Zr2NbN3 (space group P-3m1, trigonal), (0001) in-plane biaxial strain of +2%; DFT (PBEsol); N(E) within ~0.2 eV of EF: 0.371 states/eV per atom; average in-plane stress (tensile positive): 8.738 GPa
PtNiGe2 (space group Pmn21, orthorhombic), -2% strain applied along the [010] axis; DFT (PBE); N(E) within ~0.2 eV of EF: 0.343 states/eV per atom
titanium diselenide, ultrathin sheet, using the TaSe2 cell parameters; WC; N(E) within ~0.2 eV of EF: 0.296 states/eV per atom
TiFe3Co2 (space group Cmmm, orthorhombic), -3% biaxial (010) strain at constant perpendicular cell length; DFT (PBE) (remark: doubtful); N(E) within ~0.2 eV of EF: 0.762 states/eV per atom; spin polarization around the Fermi energy: -53.81 %; maximum spin magnetic moment on a single atom: 2.315 μ_B; strain energy Es: 30.51 meV atom⁻¹; average in-plane stress (tensile positive): -14.24 GPa
HfAl (space group P-6m2, hexagonal), [1-100] axis strained by +2%, remaining dimensions unchanged; DFT (PBEsol); N(E) within ~0.2 eV of EF: 1.103 states/eV per atom; average Fermi velocity: 3.732 10⁵ m/s; strain energy Es: 2.853 meV atom⁻¹; applied uniaxial stress (σ > 0 for tension): 2.577 GPa
TiTaW2N4 (space group P2/m), at 2.5 GPa; DFT (PBEsol); N(E) within ~0.2 eV of EF: 0.524 states/eV per atom
Li2CuTlAs2 (space group R3m, rhombohedral), at 10 gigapascals; r2SCAN meta-GGA; N(E) within ~0.2 eV of EF: 0.072 states/eV per atom
CdI2-type platinum diselenide, at 2 gigapascals; r2SCAN meta-GGA; N(E) within ~0.2 eV of EF: 0.194 states/eV per atom
yttrium nickel borocarbide (space group I4/mmm, tetragonal), at 9 gigapascals; DFT (PBEsol); N(E) within ~0.2 eV of EF: 0.451 states/eV per atom
PrPd2Sb2 (space group I4/mmm, tetragonal); r2SCAN meta-GGA; N(E) within ~0.2 eV of EF: 1.004 states/eV per atom; spin polarization around the Fermi energy: 65.70 %; maximum spin magnetic moment on a single atom: 2.332 μ_B
SrCo2As2 (space group I4/mmm, tetragonal); DFT (PBE); N(E) within ~0.2 eV of EF: 0.685 states/eV per atom; spin polarization around the Fermi energy: 29.03 %; maximum spin magnetic moment on a single atom: 0.448 μ_B
Zr5C2N3 (space group R-3m); WC; N(E) within ~0.2 eV of EF: 0.239 states/eV per atom
Hf2Mo2CN (space group Cmmm, orthorhombic); DFT (PBEsol); N(E) within ~0.2 eV of EF: 0.597 states/eV per atom
hafnium trichloride (space group P63/mcm, hexagonal), at 1 gigapascals; PBE+D3(BJ) (remark: doubtful); N(E) within ~0.2 eV of EF: 0.358 states/eV per atom
FeNiO2 (space group P4/mmm, tetragonal); DFT (PBE); N(E) within ~0.2 eV of EF: 0.934 states/eV per atom; average Fermi velocity: 1.299 10⁵ m/s; spin polarization around the Fermi energy: -93.81 %; maximum spin magnetic moment on a single atom: 3.689 μ_B
NbRh (space group Pmma, orthorhombic), -2% strain applied along the [010] axis; SCAN; N(E) within ~0.2 eV of EF: 0.844 states/eV per atom; average Fermi velocity: 4.479 10⁵ m/s
NiCo2Ge2 (space group P3m1, trigonal); LAK; N(E) within ~0.2 eV of EF: 0.749 states/eV per atom
L12 Ni3Pt; DFT (PBEsol); N(E) within ~0.2 eV of EF: 1.581 states/eV per atom; spin polarization around the Fermi energy: -67.81 %; GH: 104.6 GPa; VRH Young's modulus: 273.3 GPa; elastic modulus C11: 323.5 GPa; elastic modulus C12: 192.0 GPa
erbium (space group Fm-3m, cubic), -1.6% strain applied along the [001] axis; DFT (PBEsol); N(E) within ~0.2 eV of EF: 8.748 states/eV per atom; spin polarization around the Fermi energy: -87.09 %; maximum spin magnetic moment on a single atom: 2.339 μ_B; strain energy Es: 0.310 meV atom⁻¹; applied uniaxial stress (σ > 0 for tension): -0.160 GPa [experiment: unstrained Er (phase not stated): ordered moment 9 μB (for Er, 4.2 K, neutron diffraction)]
SrYIr4C4 (space group F222); DFT-LDA; N(E) within ~0.2 eV of EF: 0.447 states/eV per atom
VW2Ge3Si3 (space group Cm), -4.5% biaxial strain in the (001) plane; SCAN; N(E) within ~0.2 eV of EF: 0.281 states/eV per atom
ordered Cd0.1Zn0.9 (space group Amm2, orthorhombic); SCAN; N(E) within ~0.2 eV of EF: 0.219 states/eV per atom
Ru2PtNi (space group P4/mmm); r2SCAN meta-GGA; N(E) within ~0.2 eV of EF: 1.556 states/eV per atom; average Fermi velocity: 3.158 10⁵ m/s
Ir2Ni2SiGe3 (space group Pm, monoclinic), at 16 gigapascals; WC (remark: doubtful: the k-mesh, or the interpolation on it, may be too coarse); N(E) within ~0.2 eV of EF: 0.350 states/eV per atom
ordered Nb0.5Ta0.5Si (space group P4/mmm, tetragonal); DFT (PBEsol); N(E) within ~0.2 eV of EF: 0.654 states/eV per atom; average Fermi velocity: 5.557 10⁵ m/s
CoSnH3 (space group Cmcm, orthorhombic), [001] axis strained by +3%, remaining dimensions unchanged; DFT-LDA; N(E) within ~0.2 eV of EF: 0.347 states/eV per atom; strain energy Es: 3.267 meV atom⁻¹; applied uniaxial stress (σ > 0 for tension): 3.439 GPa
InGeSbTe4 (space group I-4m2, tetragonal), at 8 gigapascals; DFT (PBE); N(E) within ~0.2 eV of EF: 0.338 states/eV per atom
indium (space group Pm-3m, cubic); DFT (PBEsol); N(E) within ~0.2 eV of EF: 0.531 states/eV per atom; average Fermi velocity: 13.45 10⁵ m/s; elastic modulus C11: 98.03 GPa; elastic modulus C12: 12.40 GPa; elastic modulus C44: -6.05 GPa
indium arsenide (space group P4/mmm, tetragonal), using the InSb cell parameters; DFT (PBEsol); N(E) within ~0.2 eV of EF: 0.547 states/eV per atom
ordered Hf0.5Zr0.5N (space group Pmmn, orthorhombic), +2% biaxial (001) strain at constant perpendicular cell length; SCAN; N(E) within ~0.2 eV of EF: 0.273 states/eV per atom
Ta2S5 (space group Cmmm), at 1.5 GPa; revTPSS; N(E) within ~0.2 eV of EF: 0.519 states/eV per atom
YCu (space group Pm-3m, cubic); r2SCAN meta-GGA; N(E) within ~0.2 eV of EF: 0.541 states/eV per atom; average Fermi velocity: 6.389 10⁵ m/s